DFT results

Calculations on a vacancy of Sc in cubic Sc2O3 (space group Ia-3) (on the Sc site with 6 O neighbours at a mean 2.12 Å, net spin 0 μB at charge +1 and 1 μB at charge 0) with r2SCAN (remark: the spin is unsure; may be a broken-symmetry spin state; this method missed its lab check) yield a donor level (0/+1) above E$_{v}$ of 0.25 eV and a donor level (0/+1) below E$_{c}$ of 4.19 eV. Calculations on an O atom (bonded to 1 O at 1.44 Å and 2 Ga at 1.93 to 2.11 Å; 4.2 Å from the defect's centre; 5.7 Å into the amorphous InGaZnO4 from the other interface) at interstitial O (charge 0; 6.2 Å into the amorphous InGaZnO4 from the interface) in a stack of a-SiO$_{2}$ on a-InGaZnO$_{4}$ with PBEsol ΔSCF on HSE06 geometries (remark: atoms' shifts narrowly missed their lab check; one small model of the interface; includes a wider rearrangement of the stack; atoms move off their sites) yield an O 1s core-level shift with respect to the mean binding energy in the interior of a-InGaZnO$_{4}$ without the defect of 1.85 eV, an initial-state component of the O 1s binding-energy shift, referenced to the average peak position inside the pristine a-InGaZnO$_{4}$ of 1.47 eV and a total minus initial-state O 1s BE shift, both measured from the mean line inside the amorphous InGaZnO$_{4}$ with the defect absent of 0.38 eV. Calculations on the band of the scissor of NH2 bonded to Si (3 modes per cell) at the reacting site before the step N-H* + Mo(NtBu)2(NMe2)2 → N-Mo(NtBu)2(NMe2)* + HNMe2 on β-Si$_{3}$N$_{4}$(0001) surface terminated with 6.0 NH$_{2}$ and 6.0 NH per nm² (1.5 nm² surface cell) with PBEsol (remark: such values missed their lab check in r2SCAN+rVV10) yield an intensity-weighted band center in the harmonic approximation of 1442 1/cm. Calculations on the $\mathrm{Vac_{O}}$-$\mathrm{Al_{Hf}}$ associate in m-HfO$_{2}$ (4-fold Hf-coordinated O site, mean distance 2.20 Å, total magnetic moment 0 μB for q = -1 and 1 μB for q = -2) with HISS (remark: the pair isn't bound at some charges; the host also self-traps holes; such values missed their lab check) yield a vertical photoluminescence energy for hole capture at charge -2 of 5.42 eV. Calculations on tetragonal (P4mm) PbTiO$_{3}$(001) sandwiched between short-circuited Al(001) electrodes (16-cation-plane film, TiO$_{2}$-terminated at the bottom and PbO-terminated at the top, Al (fcc) strained to the film in-plane lattice, sharp interfaces, single domain, polarization down, away from the top electrode) with PBEsol with a finer k-mesh on r²SCAN+rVV10 geometries (remark: the same calculation in HSE06 missed its lab check; an electrode reconstructed; sensitive to the k-mesh; carriers spilled into the film in r2SCAN+rVV10, so barriers and fields reflect a pinned band edge, not the interface) yield a conduction-band offset from the electrode Fermi level (P away from the interface) of 0.34 eV, an electron Schottky barrier height with polarization pointing toward the interface of -0.62 eV, a depth of the valence-band maximum below the electrode Fermi level (P away from the interface) of 1.27 eV and a hole SBH at the interface on the head side of the polarization vector of 2.23 eV. Calculations on the $\mathrm{Br_{i}}$ defect in RhSi (space group Pnma, no. 62) (host Si forced off its site and replaced there by Br, exposed to 1 bar Br$_{2}$ gas, compound formation suppressed) with r2SCAN (remark: not checked against measurements; the lowest interstitial has a host atom off its site, which may take a high barrier to reach; the small cell strains the interstitial, raising its energy) yield a log10 of the equilibrium concentration of dissolved Br in atoms per host atom at 100 °C of -80.3, a log10 of the equilibrium concentration of dissolved Br in atoms per host atom at 400 °C of -46.5 and a log10 of the equilibrium concentration of dissolved Br in atoms per host atom at 800 °C of -30.8. Calculations on the reaction 5 Ti(N(CH3)2)2Cl2(g) + 3 SiCl4(g) + 6 H2(g) → Ti5Si3(s) + 10 CH3NCH2(g) + 22 HCl(g) with r²SCAN+rVV10//rev-vdW-DF2 (remark: this method missed its lab check, putting depositions too far uphill) yield a ZPE-uncorrected reaction energy (electronic energies only) of 36.12 eV, a free energy of reaction, ΔG$_{r}$, at 200 °C and a partial pressure of 1 bar for each gas of 22.10 eV, a free energy of reaction, ΔG$_{r}$, at 300 °C and a partial pressure of 1 bar for each gas of 19.55 eV and a free energy of reaction, ΔG$_{r}$, at 400 °C and a partial pressure of 1 bar for each gas of 16.99 eV. Calculations on an Al atom (in C2H6AlO; bonded to O and C, and to 2 O of the surface) of the adsorbed product of the step O-AlEt2* + H2O → O-AlEt(OH)* + C2H6 (earlier: AlEt3 monomer binds at O-H and loses Et as C2H6) on hydroxylated hexagonal La$_{2}$O$_{3}$(0001) (10.0 OH/nm²) (0.83 nm⁻² coverage) with r²SCAN on r²SCAN+rVV10 geometries (remark: one of several forms of this termination; the surface is metastable, as it has a lower form; the product may have lower forms; a little less sure, as it converged slowly) yield an atoms-in-molecules (AIM) charge on Al with the core vacancy present and its charge counted of 2.73 e and a core-hole-induced increase in the adsorbate's Bader electron count (overestimates CT) of 0.31.